Computed values

Crystal  Symmetry  Case  Theory  Remark  ¹¹B Fermi contact term A_iso [MHz]  ¹¹B anisotropic hyperfine constant b (A∥ = a + 2b) [MHz]
h-boron nitride  P6₃/mmc  C–Mg complex (CB–MgB), at the measured lattice, charge +1, spin 1/2, about C1 symmetry, nucleus: B with 3 N at 1.42 to 1.44 Å, 1.42 Å from the atom with the most spin  r2SCAN on HSE06 geometries  in a test radical the isotropic part was over 25% off the all-electron value  -18.3  3.26